When a (11-20)-oriented film of terbium diboride (approximately 8 Å thick, with Sc on the outermost Tb sites) is calculated with PBEsol, the magnetic moment per atom is 1.23 Bohr magnetons per atom. We ran PBEsol on the MnPd4Al5(101) surface (P4/mmm) (11.8-Å-thick slab) and found that its magnetic moment per atom is 0.19 Bohr magnetons per atom. We ran r2SCAN on Pt5Ni (Pm) (remark: doubtful) and found that its magnetic moment per atom is 0.33 Bohr magnetons per atom. When the A15 iron(001) surface (5.0-Å-thick slab) is calculated with HSE06, the magnetic moment per atom is 3.03 Bohr magnetons per atom. We ran PBEsol+SOC on K2VCl3F (Immm) (remark: not the ground state) and found that its magnetic moment per atom is 0.43 Bohr magnetons per atom. We ran MS-PBEl on the ZrFe4Si2(001) surface (P4_2/mnm) (9.2-Å-thick slab) and found that its magnetic moment per atom is 1.31 Bohr magnetons per atom. When the Ir2CoZn(11-20) surface (R3m) (8.1-Å-thick slab) is calculated with PBEsol, the magnetic moment per atom is 0.54 Bohr magnetons per atom. We ran BEEF-vdW on Zr4Co3Rh3Ni6 (Fmmm) and found that its magnetic moment per atom is 0.23 Bohr magnetons per atom. When the TiNi3Al4(100) surface (I4/mmm) (7.7-Å-thick slab) is calculated with HSEsol, the magnetic moment per atom is 0.29 Bohr magnetons per atom. We ran HSE06 on the FeRhPd(100) surface (P4/nmm) (5.4-Å-thick slab) and found that its magnetic moment per atom is 1.63 Bohr magnetons per atom. When the (001) face of potassium tetrafluoronickelate(II) (I4/mmm) (19.4-Å-thick slab) is calculated with r2SCAN+rVV10 (remark: not the ground state), the magnetic moment per atom is 0.29 Bohr magnetons per atom. We ran PBEsol+SOC on a (001)-oriented film of Ag2Cu3Al (about 13 Å thick, orientation given in the ordered crystal's axes, with cobalt in place of the outermost silver) and found that its magnetic moment per atom is 0.23 Bohr magnetons per atom. When a (110)-oriented film of FeCoZn (approximately 10 Å thick, with Rh on the outermost Co sites) is calculated with PBEsol, the magnetic moment per atom is 1.19 Bohr magnetons per atom. We ran LDA on CeHg (Pm-3m) and found that its magnetic moment per atom is 0.57 Bohr magnetons per atom. We ran r2SCAN on CrRh3 (Pm-3m) and found that its magnetic moment per atom is 0.46 Bohr magnetons per atom. When RbMgCrBr6 (P312) is calculated with HSE06, the magnetic moment per atom is 0.33 Bohr magnetons per atom.